Computed values

[Ziman's formula (on r2SCAN's electron-phonon coupling, with PBEsol's spin-orbit correction)] ThSc4 (Cmmm): temperature coefficient of the phonon-limited resistivity at room temperature (r2SCAN, with any spin-orbit correction) = 0.349 % per K
[r2SCAN+rVV10] ZnInAlS4 (#82): lattice contribution to the thermal conductivity along a at room temperature (Boltzmann transport, r2SCAN functional) = 9.23 W/m-K, phonon thermal conductivity along b at room temperature from r²SCAN Boltzmann transport calculations = 9.23 W/m-K, c-axis lattice thermal conductivity at room temperature from the Boltzmann transport equation with r2SCAN = 10.43 W/m-K, phonon mean-free-path at a normalised accumulated thermal conductivity of 0.5 at room temperature (Peierls–Boltzmann equation, r²SCAN) = 139.6 nm, isotopically pure average lattice thermal conductivity at room temperature (r2SCAN, BTE) = 9.77 W/m-K, 4-phonon to total scattering rate ratio for heat-carrying modes (phonon BTE, r2SCAN, 300 K) = 8.5 %
[r2SCAN+rVV10] CdZnSeS (#160): phonon thermal conductivity κ_ph in the direction where it is highest, from the Boltzmann equation with r2SCAN at room temperature = 5.58 W/m-K
[r²SCAN] Cu2GeTe2Se (Cmc21): phonon mean-free-path at a normalised accumulated thermal conductivity of 0.5 at room temperature (Peierls–Boltzmann equation, r²SCAN) = 68.1 nm, 4-phonon to total scattering rate ratio for heat-carrying modes (phonon BTE, r2SCAN, 300 K) = 13.1 %